Calculations on the etch step (*O)Si(CH3)3 + HF(g) + MeOH(g) → (*O)SiF(CH3)2 + CH3OH(g) + CH4(g) (HF replacing CH3, with MeOH as the proton's relay) on α-cristobalite SiO₂(101) surface with 2.4 trimethylsiloxy groups/nm² and 2.4 OH/nm² (A = 1.63 nm² per surface cell) with transition-state theory on RPBE//r²SCAN+rVV10 (remark: r2SCAN+rVV10 missed its lab check on barriers) yield a log10 k_ads→TS (s⁻¹) at 25 °C, adsorbed state as reactant of -24.4 and a log10 k_ads→TS (s⁻¹) at 250 °C, adsorbed state as reactant of -8.8. With transition-state theory on r²SCAN+rVV10, we obtain for the reaction SiH2CH3* → SiH(CH3)* + H* (decomposition of an adsorbed fragment; the group's H moves to a surface Ge atom that is bonded to its site, and its Si atom bonds to a surface Ge atom that is bonded to its site) at neighbouring atoms of two dimers in one row (Ge-SiH2CH3 and Ge-H) on clean Ge(001)-(2×1) apart from the reaction site (lateral cell area of 2.56 nm²) (remark: this method missed its lab check on barriers; a state with two lone dangling bonds may have a lower, spin-polarized form; the reference surface relaxed to a lower form) a common logarithm of the reaction rate constant over the barrier (s⁻¹) at T = 300 °C of 7.8, a common logarithm of the reaction rate constant over the barrier (s⁻¹) at T = 400 °C of 8.5 and a common logarithm of the reaction rate constant over the barrier (s⁻¹) at T = 500 °C of 9.1.